Computed values

| Formula | System | Method | Remark | Result |
|---|---|---|---|---|
| calcium–lutetium neutral-atom pair in isolation | lowest state found, impact parameter b = 0, vs. Ecm | scalar-relativistic r2SCAN | not checked against measurements | r_min at 1000 eV 0.601 angstrom; r_min at 3000 eV 0.4297 angstrom |
| aqueous hydrolysis of the silicon–nitrogen bond by H2O in silicon nitride modeled as the Si(NH2)3-N(SiH3)2 cluster | model with 3 extra explicit waters, reacting associatively in pure water | LC-ωPBE-D3(BJ)/SMD//B3LYP-D4 | this method missed its lab check; probably overstates the barrier, as another protonated group would leave first; ωB97M-V's Si-N barriers are far below those from measured etch rates | Gibbs energy of activation at 25 °C taken as the largest increase from the reactants or any preceding minimum on or off the reaction path 96.4 kJ mol⁻¹; base-10 logarithm of the per-bond Eyring rate (s⁻¹) in neat water at 25 °C -4.1 |